Simulation summary

PBEsol+D3(BJ) predicts that Cu substituting for Zn (site 2 of 3) in Mg2Zn5O7 (Immm) (10% Cu) has a net spin magnetic moment per cell of 0.997 μ_B and a largest local spin magnetic moment μ_spin of 0.561 μ_B. HISS gives Cd substituting for Zn in Mn4ZnN3 (P63/mmc) (16.7% Cd) a net spin magnetic moment per cell of 96.89 μ_B and a largest local spin magnetic moment μ_spin of 4.000 μ_B.